Calculated properties

Within B3LYP-D4/C-PCM, the first TS of the aqueous Si(OSiH₃)(OH)₂-OSiH₃ + H₃PO₄ reaction (Si-O bond breaking, cluster model of SiO₂) (4 further explicit waters, etchant at 1 mol/L, associative path; at this point: Si-O forms) is found to have a Si-O bond distance (bond to the leaving group) of 1.653 Å, an imaginary-mode frequency ν_i (magnitude) of 101 1/cm, a bond-forming Si–O distance of 2.173 Å and an attack angle relative to the bond to the leaving group of 85 degrees.

Within B3LYP-D4/C-PCM, the third activated complex of the reaction in which an aqueous HF₂⁻ ion breaks the silicon–oxygen bond of the SiO₂ model compound Si(OSiH₃)F₂-OSiH₃ (6 further explicit waters, etchant at 1 mol/L, associative path; at this point: H transfer) is found to have a Si-O bond distance (bond to the leaving group) of 1.837 Å and an imaginary-mode frequency ν_i (magnitude) of 554 1/cm.